PET-OMat-S (machine-learned potential) gives orthorhombic WGeSi (Cmmm, #65) a formation energy per atom of -0.10 eV/atom.
r²SCAN predicts that hexagonal BiAuCa (P6_3mc, #186) has a formation energy per atom of -0.77 eV/atom.